Calculated properties

Formula	Functional	Remark	Activation barrier from the adsorbed reactant [eV]	Energy of the transition state relative to the gas-phase reactant [eV]
the reaction cyclo[C(CHCH2)CHCHCHCHCH]* → cyclo[C(CHCH)CHCHCHCHCH]* + H* on Mo(321)	RPBE//rev-vdW-DF2	-	1.17	-0.74
H loss from cyclo[CH2CH2CH2CH2CH2CH2]* to the surface, giving cyclo[CH2CH2CH2CH2CH2CH]* + H*, on Ru(10-15)	rev-vdW-DF2	this method missed its lab check	0.38	-0.44